Task: estimate the transition-state theory on optB88-vdW//r2SCAN+rVV10 result for the reaction F* + HfCp(NMe2)3 → NMe2* + Hf(C5H5)F(NMe2)2 (HfCp(NMe2)3 = (cyclopentadienyl)tris(dimethylamido)hafnium) on amorphous SiO$_2$ with 4.1 × 10¹⁴ F atoms/cm² (1.45 nm² cell, gas at 10 Pa) (remark: r2SCAN+rVV10 missed its lab check on sticking probabilities; a higher saddle may lie on the way; a lower path may exist; one patch of a glass that a learned potential made; the slab has a lower form).
Answer: log10(net TOF / s⁻¹) at 150 °C, without competing reactions 4.1, log10(net TOF / s⁻¹) at 250 °C, without competing reactions 4.0, log10(net TOF / s⁻¹) at 350 °C, without competing reactions 3.1 and log10(net TOF / s⁻¹) at 450 °C, without competing reactions 2.1